Calculated properties

Q: What does HSE06 give for triclinic PuO₂(SO₄) (P-1)?
A: The calculated band gap is 3.39 eV.